Computed values

At the B3LYP-D4/C-PCM level, the first intermediate in the aqueous cleavage of the Sc-O bond of Sc(OH)2(H2O)-OSc(OH)2(H2O) (a cluster model of Sc2O3) by H2O2 (keeping its O-O bond) (3 further explicit waters, etchant at 1 mol/L, a path on which the metal first binds the new group; at this point: with the bond whole and a new group other than water on the metal) shows a Sc–O(leaving group) distance of 2.157 Å. At the ωB97X-D3(BJ) level, gaseous Sc(OH)⁺ (doublet, cation of: hydroxoscandium) shows a r(Sc-O) of 1.809 Å. According to B3LYP-D4/C-PCM, the aqueous Sc–O cleavage intermediate of Sc(OH)2(H2O)-OSc(OH)2(H2O) (cluster model for Sc2O3) with F⁻ as the attacking species (3 further explicit waters, etchant at 1 mol/L, a path on which the metal first binds the new group; at this point: with the bond whole and a new group other than water on the metal) has a Sc–O(leaving group) distance of 2.167 Å, a Sc–F bond distance (new bond) of 1.976 Å and an angle between the newly bound group and the leaving group at the reaction center of 173 deg. At the ωB97X-D3(BJ) level, gaseous ScOF⁻ (doublet, anion of: fluorooxoscandium) shows a r(Sc-O) of 1.713 Å, a r(Sc-F) of 1.949 Å and a F–Sc–O angle of 119 deg. At the ωB97X-D3(BJ) level, gaseous ScOCl⁻ (doublet, anion of: chlorooxoscandium) shows a r(Sc-O) of 1.695 Å, a r(Sc-Cl) of 2.444 Å and a Cl–Sc–O angle of 121 deg. According to ωB97X-D3(BJ), gaseous Sc(OMe)2⁺ (singlet, cation of: dimethoxoscandium) has a Sc–O distance (center to ligand) of 1.791 Å and a ∠O–Sc–O of 120 deg. At the B3LYP-D4/C-PCM level, the transition state in the aqueous cleavage of the Sc-O bond of Sc(OH)F(H2O)-OSc(OH)2(H2O) (a cluster model of Sc2O3) by OH⁻ (3 further explicit waters, etchant at 1 mol/L, hydrolysis; at this point: Sc-O breaks) shows a Sc–O(leaving group) distance of 3.117 Å and an imag. freq. (abs. value) of 84 cm-1.